Calculated properties

crystal & space group & system & functional & result \\
\hline
MgO & - & Be$_{Mg}$ defect, charge-neutral defect, Be displaced from the lattice site after relaxation & DFT (r2SCAN) & Be–O distance for the 3 nearest O atoms among the neighbors of Be and of its initial site 1.67 Å; longitudinal force constant between Be and each of the 3 nearest O atoms neighboring it or its starting site 3.4 eV/Å²; length of the 4th to 6th shortest Be···O contacts among O atoms neighboring Be or its site before relaxation 2.53 Å; longitudinal spring constant between beryllium and its 4th through 6th nearest oxygen atoms among the neighbors of its relaxed and initial positions -2.6 eV/Å² \\
ZnInGaO$_{4}$ & R3m, rhombohedral & Be$_{Ga}$ defect, modeled as ordered, charge state q = -1 & DFT (r2SCAN) & shortest Be–O interatomic distance 1.62 Å; Be–O stretching force constant for the nearest O atom 6.4 eV/Å²; Be–O distance (2nd to 4th nearest O atoms) 1.74 Å; radial force constant k$_{r}$ between Be and each of the 2nd to 4th closest neighbouring O atoms 0.8 eV/Å²; Be–O distance (5th nearest O atom) 3.17 Å; bond-stretching force constant k between Be and its 5th closest O atom -0.8 eV/Å² \\